First-principles data

Calculations on an O vacancy near the interface of HfO2/SiO2 on Si(001) (0.9 Å into the amorphous HfO2 from interface 3, the second interface of SiO2 with HfO2, at a site bonded to 2 Hf + 1 Si) with r²SCAN (remark: one site in one model; shallow levels aren't counted; includes a wider rearrangement of the stack; its rebonding leaves an atom further out short of a bond; a lower structure may be missing) yield a most stable defect charge state with the Fermi energy at the top of the silicon valence band of 2 e and a stable defect charge at the n-type limit of the Si gap (E_F = E_CBM) of 0.00 e.